{"compound": "Ta4Nb2Mo3W3", "space_group": "I4/mmm, no. 139", "method": "DFT (PBEsol)", "atomic volume [Å^3/atom]": 16.4}
{"compound": "CaScLi2Ga2", "space_group": "P-3m1, no. 164", "system": "+3% biaxial strain parallel to (0001)", "method": "r2SCAN meta-GGA", "out-of-plane strain normal to (0001) [%]": -1.350}
{"compound": "CdB2PbO6", "space_group": "R-3, no. 148", "method": "r2SCAN meta-GGA", "static dielectric constant": 11.2}
{"compound": "LaFeF6", "space_group": "Fm-3m, no. 225", "system": "+1.6% biaxial strain parallel to (110)", "method": "PET-OMat-S (machine-learned potential)", "atomic volume [Å^3/atom]": 20.1}
{"compound": "LaGaSe2", "space_group": "P2_1, no. 4", "system": "(001) in-plane biaxial strain of +3%, no out-of-plane cell relaxation", "method": "B1WC", "calculated E_gap [eV]": 1.31}
{"compound": "Pb5Ge2Si3", "space_group": "R3m", "method": "DFT-LDA", "atomic volume [Å^3/atom]": 27.2}
{"compound": "ScCo3Al4", "space_group": "Im-3m", "method": "r2SCAN meta-GGA", "atomic volume [Å^3/atom]": 13.3}
{"compound": "Na2CaGeCl6", "space_group": "R3, no. 146", "method": "DFT (PBEsol)", "remark": "without LO-TO splitting", "ω_max(Γ) [1/cm]": 240}